When La at the Hf position next to Ti at the Hf position in zircon-type hafnium orthosilicate (charge +1, spin 1, about C1 symmetry, nucleus: O with 1 Si at 1.65 Å and 2 Hf at 2.15 to 2.30 Å, 2.23 Å from the atom with the most spin) is calculated with r2SCAN on HSE06 geometries (remark: in a test radical the isotropic part was over 25% off the all-electron value), the ¹⁷O A_iso is -31.2 MHz and the electron–nuclear dipolar coupling constant T for ¹⁷O (A∥ = A_iso + 2T) is -25.1 MHz.